Computed values

r2SCAN ΔSCF on r2SCAN+rVV10 geometries run on bare monoclinic-phase HfO2 (001) substrate, Cl atom (bonded to Si; one of 2 alike) of intact adsorbed SiCl4, adsorption density 0.95 nm⁻² (remark: its lab check passed, but had no case like this; the surface is metastable, as it has a lower form; at best metastable, as a reacted form is lower) finished: core-level Cl 2p3/2 binding energy (from the vacuum level of the adsorbate-free surface, calibrated to one measured line) = 203.20 eV
r2SCAN+rVV10 run on β-Si3N4(0001) covered with NH2 (6.0 nm⁻²) and NH (6.0 nm⁻²), band of the N-H stretch of hydrogen-bonded NH2 bonded to Hf and Si (the lower in wavenumber of 2 such; one mode per cell) at the reacting site after the step N-HfCl3* + NH3 → N-HfCl2(NH2)* + HCl (earlier: HfCl4 binds at N-H and loses Cl as HCl), 1.5 nm² surface cell (remark: such values missed their lab check in r2SCAN+rVV10; the product may have lower forms; rough for a hydrogen-bonded group) finished: anharmonic wavenumber (Morse estimate) = 3003 cm-1
rev-vdW-DF2 run on α-cristobalite SiO2(101) slab bearing 4.9 single silanols (≡Si-OH) per square nanometer of surface, band of the B-O stretch of O bonded to B and Si (mixed with the symmetric B-O stretch of OH bonded to B; one mode per cell) at the reacting site before the step B-O-H* + Hf(NMe2)4 → B-O-Hf(NMe2)3* + HNMe2 (earlier: BCl3 binds at O-H and loses Cl as HCl, then H2O replaces the grafted group's Cl with OH, releasing HCl (twice)), 1.6 nm² surface cell finished: mean length of the stretching bonds = 1.364 Å
PBE0-D3(BJ)//ωB97X-D3(BJ) run on gas-phase abstraction Ru(MeCp)2 + NH2 → Ru(cyclo[C(CH2)CHCHCHCH])(MeCp) + NH3 (remark: the same calculation in ωB97M-V missed its lab check on activation energies) finished: activation enthalpy at 298 K (from separated reactants, doublet path) = 11.0 kJ/mol
optB86b-vdW on r2SCAN geometries run on HfN (#225), vacancy-mediated migration of tin, substitutional on the N site, paired with a N vacancy, chemical potentials limited by the elemental phases or spontaneous vacancy formation, competing compounds neglected (remark: the same calculation in r2SCAN missed its lab check; diffusion in real samples may be far faster) finished: activation energy of diffusion with equilibrium vacancies (Hf-rich) = 2.83 eV, activation energy of diffusion with equilibrium vacancies (N-rich) = 4.49 eV
HSE06 run on ordered Ga0.75Al0.25P (#215), hydrogen at the phosphorus position, ordered compound, μi set to the pure elements (remark: not checked against measurements) finished: formation energy with Fermi level in mid gap = 3.56 eV, most stable charge with Fermi level in mid gap = 0.00 e, formation energy with Fermi level at valence band top (charge +2) = 1.75 eV, formation energy with Fermi level at valence band top (charge 0) = 3.56 eV, formation energy with Fermi level at valence band top (charge -1) = 5.30 eV, formation energy with Fermi level at valence band top (charge -2) = 7.10 eV
LAK on r2SCAN geometries run on amorphous 3:1:1 indium-gallium-zinc oxide, Zn atom (bonded to 4 O; 3.61 Å from the defect) (the lower in coupling of 2 such) at an O vacancy holding two H (charge +2; as one H on metal and a hydroxyl; the missing O was bonded to 3 In and 1 Zn; nearest metals In at 2.1 Å, In at 2.2 Å, Zn at 2.7 Å, In at 2.7 Å and Zn at 2.9 Å) (remark: such values missed their lab check; a learned potential made the glass) finished: quadrupole coupling C_Q of ⁶⁷Zn = -32.5 MHz
LAK on r2SCAN geometries run on amorphous In-Zn oxide (In:Zn = 2:1), O atom (bonded to 2 In and 1 Zn; 3.74 Å from the defect) at interstitial H (charge -1; as H on metal; nearest metals Zn at 1.7 Å, In at 2.1 Å, In at 2.2 Å, In at 3.0 Å and In at 3.0 Å) (remark: such values missed their lab check; a learned potential made the glass; usually not the lowest form at this charge) finished: quadrupole coupling C_Q of ¹⁷O = 2.85 MHz
harmonic transition-state theory on optB88-vdW//rev-vdW-DF2 run on NH3* dissociation to NH2* and H* on the Ir(111) surface at a Cp precoverage of 1.9 nm⁻², supercell area of 1.61 nm² (remark: the same calculation in rev-vdW-DF2 missed its lab check on clean surfaces' barriers; the layer has a lower arrangement that the search missed) finished: log10 of the forward rate constant in s⁻¹ (200 °C) = 2.2, log10 of the forward rate constant in s⁻¹ (300 °C) = 4.0, log10 of the forward rate constant in s⁻¹ (400 °C) = 5.3
HISS + transition-state theory with a kT/h prefactor run on O vacancy near the interface of amorphous Al2O3 on monolayer MoS2, 2.1 Å into the amorphous Al2O3 from interface 1, total charge +1, reaction: H in the O vacancy → the vacancy + H on a nearby anion (remark: one path at one site in one model; an end point may not be fully relaxed; may include a change elsewhere in the stack; not checked against measurements) finished: log10 of the zero-point-corrected forward rate per second (at 125 °C) = -18.5, log10 of the zero-point-corrected forward rate per second (at 400 °C) = -5.5, log10 of the zero-point-corrected reverse rate per second (at 125 °C) = -6.4, log10 of the zero-point-corrected reverse rate per second (at 400 °C) = 1.7
RPBE run on Ru2Al3 (#139), Os2Al3 prototype, fully relaxed shear in the (001)[010] slip system (remark: the same calculation in r2SCAN missed its lab check) finished: ideal shear strength (first peak of the true stress) = 14.4 GPa
HSE06 on r2SCAN geometries run on non-crystalline In-Ga oxide of metal composition In:Ga = 2:1, O atom (bonded to 2 In and 2 Ga; 3.43 Å from the defect) at an O vacancy (charge +2; the missing O was bonded to 2 In and 1 Ga; nearest metals In at 2.2 Å, In at 2.2 Å, Ga at 2.9 Å, In at 3.1 Å and Ga at 3.2 Å) (remark: such values missed their lab check; a learned potential made the glass; the sign means little, as η is near 1) finished: quadrupole coupling C_Q of ¹⁷O = -1.99 MHz
r2SCAN+rVV10//rev-vdW-DF2 run on decomposition of SiH3CH3* to SiH2CH3* + H* over silicon-terminated Mo3Si(110) with preadsorbed molybdenum (17.7 atoms/nm²), supercell area of 1.35 nm² (remark: the same calculation in rev-vdW-DF2 missed its lab check on clean surfaces' barriers; no saddle, as the path falls straight to the products; a reactant or product has no intact minimum; further bonds break past the saddle) finished: energy of the proposed path's top relative to the gas-phase reactant = -1.50 eV
PBEsol on HSE06 geometries run on AlN, zinc at the aluminum position neighboring gallium at the aluminum position, charge +1, spin 1, about Cs symmetry, nucleus: Al with 4 N at 1.87 to 1.90 Å, 3.75 Å from the atom with the most spin, mean of 2 alike finished: quadrupole coupling eQVzz/h of ²⁷Al = 2.74 MHz, net spin on the atom (in its Voronoi cell) = 0.002 electrons
rev-vdW-DF2//r2SCAN+rVV10 run on clean Au(111) surface after uptake of 20.6 F atoms/nm², reaction HF(g) → F(surface) + 1/2 H2(g), 0.87 nm² supercell (remark: r2SCAN+rVV10 missed its lab check; a rebuilt layer, which a real surface needn't reach) finished: mean reaction energy (from zero up to this coverage) = 1.18 eV
r2SCAN+rVV10 run on pristine Ru(0001), Cl atom (in Cl4W; bonded to W) of reacted WCl6 (split into Cl4W (on Ru) and 2 × Cl (on Ru)), adsorption density 0.99 nm⁻² (remark: other products may be lower) finished: bond length Cl-W = 2.29 Å, height above the adsorbate-free surface's top heavy atom = 3.8 Å
r2SCAN on HSE06 geometries run on h-BN (P63/mmc), Al on B's site next to B on N's site, at the measured lattice, charge +3, spin 1/2, about Cs symmetry, nucleus: B with 3 N at 1.43 to 1.55 Å, 2.47 Å from the atom with the most spin (remark: in a test radical the isotropic part was over 25% off the all-electron value) finished: isotropic ¹¹B hyperfine coupling a = 14.1 MHz, axial ¹¹B hyperfine coupling b (A∥ = a + 2b) = -0.94 MHz
r2SCAN on HSE06 geometries run on rutile TiO2 (#136), iridium at the titanium position, charge 0, spin 1/2, about C2h symmetry, nucleus: O with 3 Ti at 1.95 to 1.98 Å, 4.08 Å from the atom with the most spin, mean of 4 alike finished: quadrupole coupling eQVzz/h of ¹⁷O = 1.35 MHz, net spin on the atom (in its Voronoi cell) = 0.002 electrons
r2SCAN run on non-crystalline Ga-Zn oxide of metal composition Ga:Zn = 1:2, O atom (bonded to 2 Ga and 1 Zn; 3.83 Å from the defect) at an O vacancy (charge +2; the missing O was bonded to 4 Zn; nearest metals Zn at 2.2 Å, Zn at 2.6 Å, Zn at 2.8 Å, Ga at 3.1 Å and Zn at 3.3 Å) (remark: not checked against measurements; a learned potential made the glass; includes a lasting rearrangement of the glass; without the cell's charged background, about 0.2 eV higher per unit of positive charge; with the core hole its sign may differ) finished: initial-state O 1s binding-energy shift (relative to its element's mean in the defect-free film) = 0.06 eV, initial-state O 1s binding-energy shift (relative to the same atom without the defect) = 0.01 eV
r2SCAN with half a core hole run on non-crystalline In-Ga oxide of metal composition In:Ga = 1:2, O atom (neighbours Ga at 1.94 Å (which has 5 O), In at 2.10 Å (6 O), Ga at 2.13 Å (6 O), In at 2.14 Å (5 O)), quenched structure 1 without defects, reorganized into a lower-energy form, spectrum broadened by 1 eV, energy scale aligned using the measured ZnO peak (remark: not checked against measurements; a learned potential made the glass) finished: peak cross-section of the O K-edge absorption (1st of 2 peaks) = 0.76 Mb, peak cross-section of the O K-edge absorption (2nd of 2 peaks) = 1.47 Mb
r2SCAN run on vacant O site near the boundary between non-crystalline La2O3 and non-crystalline SiO2, 6.0 Å from interface 1 on the amorphous SiO2 side (remark: one site in one model; shallow levels aren't counted) finished: stable charge across the gap of amorphous La2O3 = 0.00 e
ωB97M-V//ωB97X-D3(BJ) run on gas-phase dissociation Mo(vtms)(CO)5 → Mo(CO)5 + SiMe3(vinyl), vtms: vinyltrimethylsilane (remark: not checked against measurements) finished: bond dissociation energy at 0 K = 1.26 eV
RPBE//rev-vdW-DF2 run on MoO2F2* → MoOF2* + O* on Mo(110) already carrying 10.7 × 10¹⁴ Si adatoms/cm², supercell area of 1.12 nm² (remark: the surface itself rearranges; an adsorbed state may be short-lived; the barrier may be too high, as the path starts above the reactants' lowest state) finished: activation barrier from the adsorbed reactant = 1.12 eV
harmonic transition-state theory on rev-vdW-DF2 run on SiH3Cl* → SiH3* + Cl* step on a CoSi(100) slab with Co/Si termination and 1.3 iPr-amd per nm² already adsorbed, 1.56 nm² cell, iPr-amd: N,N'-diisopropylacetamidinate (remark: this method missed its lab check on clean surfaces' barriers; it may split as it lands; the barrier may be too high, as the path starts above the reactants' lowest state) finished: log10 of the forward rate constant in s⁻¹ (200 °C) = 6.6, log10 of the forward rate constant in s⁻¹ (300 °C) = 7.7, log10 of the forward rate constant in s⁻¹ (400 °C) = 8.5
HSE06 on r2SCAN geometries run on amorphous In-Ga-Zn oxide (In:Ga:Zn = 5:1:6), O atom (bonded to 2 In and 2 Zn at 1.93 to 2.24 Å), defect-free, quenched sample 6 (remark: such values missed their lab check; a learned potential made the glass) finished: quadrupole coupling C_Q of ¹⁷O = -2.14 MHz
transition-state theory on RPBE with r2SCAN+rVV10's prefactor run on a single Zn adatom at a B step (with a triangular microfacet) of Cu(111) (remark: the same calculation in r2SCAN+rVV10 missed its lab check on barriers) finished: rate per path of descending the step by a hop (25 °C) = 7.1e+09 s⁻¹, rate per path of descending the step by a hop (100 °C) = 2.2e+10 s⁻¹, rate per path of descending the step by a hop (250 °C) = 8.2e+10 s⁻¹
r2SCAN run on cubic ZnS (F-43m) with a 1.56% I fraction on the S sublattice (4.0×10²⁰ cm⁻³), neutral dopants in a periodic supercell, undoped r2SCAN lattice parameters, without SOC (remark: not checked against measurements) finished: Fermi level above the conduction band edge = 0.724 eV
r2SCAN on PBEsol geometries run on TiSi2 (Fddd), randomly placed Al atoms on Si sites, 2.9 per 100 lattice sites, or 4% of the Si sites finished: rough share of the projected density of states at the Fermi level (on Ti) = 83 %, rough share of the projected density of states at the Fermi level (on Si) = 16 %, rough share of the projected density of states at the Fermi level (on Al) = 1 %
DD-PBE0 on HSE06 geometries run on antiferrodistortive SrTiO3, cadmium at the titanium position, q = -1, S = 1/2, approximately C1 symmetry (remark: this charge is never the stable one; some of the distortion may be the host's own) finished: net spin on all the Cd atoms = 0.03 electrons, net spin on all the O atoms = 1.02 electrons, net spin on all the Sr atoms = -0.01 electrons, net spin on all the Ti atoms = -0.04 electrons
HSE06 on r2SCAN geometries run on amorphous In-Ga-Zn oxide (In:Ga:Zn = 2:3:1), O atom (bonded to 3 Ga; 3.39 Å from the defect) at an O vacancy (charge 0; the missing O was bonded to 1 In, 1 Ga and 1 Zn; nearest metals In at 1.8 Å, Ga at 2.0 Å, Zn at 2.2 Å, In at 3.3 Å and In at 3.5 Å) (remark: such values missed their lab check; a learned potential made the glass; includes a lasting rearrangement of the glass) finished: quadrupole coupling C_Q of ¹⁷O = 6.33 MHz
RPBE run on B at the Σ5 (001) twist boundary in body-centred cubic W, 1.00 nm² per solute atom (remark: only its sign in r2SCAN was checked against measurements) finished: Rice-Wang change in the work of separation per solute atom (negative if embrittling) (solute at its most stable site on either fracture surface) = 0.34 eV
ωB97M-V//r2SCAN+rVV10 run on LiF (100) surface, reaction Li(OiPr)* → Li vacancy + Li(OiPr)(g) at a top Li atom (originally bonded to 5 F), 1.18 nm² supercell (remark: not checked against measurements) finished: desorption energy of the etch product = 3.81 eV